Calculations on AlGa$_{2}$PAs$_{2}$ (space group #156) with PBEsol yield a hole conductivity effective mass (directional harmonic mean) of 0.142 m_0.

With PBE+D3, we obtain for Bi$_{2}$IBr (space group #8) (shear strain of +1.5% between the [100] and [010] directions) a hole conductivity effective mass (directional harmonic mean) of 0.525 m_0, a ΔE vs. the undeformed cell of 0.501 meV per atom and a τ of 0.284 GPa.

Calculations on LaSb$_{5}$O$_{12}$ (space group #166) with PBEsol (remark: doubtful) yield a hole conductivity effective mass (directional harmonic mean) of 1.640 m_0.

Calculations on Mo2SeTe3 (space group P3m1) (-0.75% biaxial strain in the (0001) plane) with rev-vdW-DF2 yield a hole conductivity effective mass (directional harmonic mean) of 2.054 m_0, a ΔE vs. the undeformed cell of 1.506 meV per atom and an average of the two in-plane principal stresses (tension taken as positive) of -1.264 GPa.